First-principles data

formula & symmetry & case & method & remark & result \\
\hline
cubic YAg$_5$ & F$\bar{4}$3m & neutral Y on the Ag site (6-fold site), supercell of 24 atoms, under silver-rich conditions & vdW-DF-cx & doubtful: it includes the strain energy of another functional's geometry & formation energy 1.20 eV \\
monoclinic K$_2$AgAuSeS & Cm & - & r²SCAN+SOC & - & formation energy -0.78 eV/atom \\
tetragonal Ca$_2$Pd$_4$InSb$_3$ & P$\bar{4}$m2 & neutral missing Sb atom (4-fold site), supercell size: 30 atoms & HISS & - & density of states within about 0.4 eV of the Fermi level 0.398 states/eV per atom \\
monoclinic ZrTiSe$_4$ & P2/m & In replacing Ti, 1 in every 4 substituted & GFN1-xTB (tight binding) & - & density of states within about 0.4 eV of the Fermi level 0.810 states/eV per atom \\
orthorhombic Fe$_5$Ag$_2$Pt$_2$Ni & Pmm2 & - & PET-OMat-S (machine-learned potential) & - & bulk modulus 137 GPa \\
tetragonal TiVC & I$\bar{4}$m2 & - & r2SCAN & - & density of states within about 0.4 eV of the Fermi level 0.576 states/eV per atom \\
Li2ClBr & P-4m2 & neutral Br vacancy, 32-atom cell & r2SCAN & - & net spin moment of the cell 0.999 μB; largest spin moment on one atom 0.007 μB \\
(001)-oriented monoclinic NiSiO$_3$ surface & C2/c & 9.7 Å thick film & optB88-vdW & - & net magnetic moment 0.40 μB/atom \\
orthorhombic Ca$_7$MgC$_{16}$ & Fmmm & - & HSE06 & - & density 2.053 g/cm³; mean distance to the nearest neighbour 1.652 Å; lattice constant a 10.60 Å; lattice constant b 12.11 Å; lattice constant c 12.53 Å; mean distance from Mg to its 2 nearest neighbours 2.187 Å \\
Ag$_4$Cu & - & thin (001)-oriented layer, ~11 Å thick ({103} of the parent tetragonal lattice), outermost Ag replaced by Zn & HSE06 & - & work function 4.08 eV \\
tetragonal Ta$_4$V$_4$Fe$_3$Co & P4/nbm & - & PBEsol & - & formation energy -0.08 eV/atom \\
cubic CoNiAs & F$\bar{4}$3m & - & PBEsol+DMFT & - & largest lasting moment of a d shell in the paramagnet 0.201 μB; largest instantaneous moment of a d shell 1.427 μB; mass enhancement of the quasiparticles 1.419 \\
BaAgSbSe3 & P21/m & (001) surface, 9.0 Å film & PBEsol & - & mean distance to the nearest neighbour 2.765 Å; distance between the film's outermost nuclei 6.747 Å; shortest distance between two atoms 2.577 Å \\
cubic Zn$_7$Al & Fm$\bar{3}$m & Ge replacing Al, 1 in every 4 substituted & HSE06 & - & substitution energy 0.39 eV \\
(010)-oriented monoclinic Ag$_2$AuGaF$_6$ surface & C2/m & 8.5 Å thick film & PBEsol & - & electron affinity 5.09 eV \\
CaPdAlSi2 & I-4m2 & neutral Pd vacancy, 45-atom cell & vdW-DF-cx & - & density of states within about 0.4 eV of the Fermi level 0.221 states/eV per atom \\
Rh$_5$CoAl$_4$ & - & thin (110)-oriented layer, ~8 Å thick, outermost Al replaced by Ni & r2SCAN & - & density of states within about 0.2 eV of the Fermi level 0.651 states/eV per atom; spin polarisation near the Fermi level -60.22 %; largest spin moment on one atom 2.408 μB \\
tetragonal AuAg$_2$In & I4/mmm & neutral missing Ag atom, 36-atom supercell, referenced to the pure elements & MACE-MPA-0 (machine-learned potential) & - & formation energy 0.38 eV \\
Sn$_2$S$_3$Se & - & Bi replacing Se in a sheet, 1 in every 6 substituted & r2SCAN & doubtful & electron affinity 5.79 eV \\
Al4Zr2C5 & R-3m & Au substituting for Zr, 1 in 8 & r²SCAN+SOC & - & density of states within about 0.4 eV of the Fermi level 0.196 states/eV per atom \\
LaCuIn$_2$ & - & thin (001)-oriented layer, about 11 Å thick, orientation given in the ordered crystal's axes, with cadmium in place of the outermost indium & LDA & - & work function 4.08 eV \\
(10$\bar{1}$0)-oriented hexagonal TiNbSi surface & P$\bar{6}$2m & 5.9 Å thick film & r2SCAN & - & surface energy 2.67 J/m2 \\
tetragonal YAg$_2$Si$_2$ & I4/mmm & Ca replacing Y, 1 in every 5 substituted & HSE06 & - & density of states within about 0.4 eV of the Fermi level 0.193 states/eV per atom \\
(110)-oriented cubic Ti$_2$FeIr surface & Fm$\bar{3}$m & 4.3 Å thick film & LDA & - & density of states within about 0.2 eV of the Fermi level 0.855 states/eV per atom; largest spin moment on one atom 0.001 μB \\
NbV4Mn5 & P4/mmm & (110) surface, 8.1 Å film & r2SCAN & doubtful & work function 4.56 eV \\
monoclinic K$_3$TaNb$_2$O$_9$ & Pm & N replacing O (site 3 of 9), 1 in every 18 substituted & HSE06 & - & calculated widest gap near the Fermi level 1.274 eV; calculated gap between filled and empty levels 1.274 eV; net spin moment of the cell 1 μB; largest spin moment on one atom 0.691 μB \\
orthorhombic KPdH & Cmcm & neutral missing Pd atom, supercell size: 36 atoms & optB88-vdW & - & calculated widest gap near the Fermi level 0.912 eV; calculated gap between filled and empty levels 0.912 eV \\
TiWMoAl & F-43m & neutral W vacancy, 32-atom cell, from the pure elements & SCAN & doubtful: it includes the strain energy of another functional's geometry & formation energy 1.80 eV \\
hexagonal Ti$_3$Rh$_2$In$_3$ & P$\bar{6}$2m & Hf replacing Ti, 1 in every 9 substituted & MACE-MPA-0 (machine-learned potential) & - & substitution energy -0.13 eV \\
tetragonal Cs$_3$CoCl$_5$ & I4/mcm & Se replacing Cl (next to 1 Co), 1 in every 20 substituted & HSE06 & - & calculated widest gap near the Fermi level 2.037 eV; calculated gap between filled and empty levels 1.773 eV; net spin moment of the cell 13 μB; largest spin moment on one atom 2.665 μB \\
(100)-oriented tetragonal Cd$_5$SSe$_4$ surface & I$\bar{4}$ & 19.1 Å thick film & PET-OMAD-S (machine-learned potential) & - & surface energy 0.62 J/m2 \\
Fr5CuO2Po & P4/mmm & Cl substituting for Po, 1 in 4 & r2SCAN & - & substitution energy -0.54 eV \\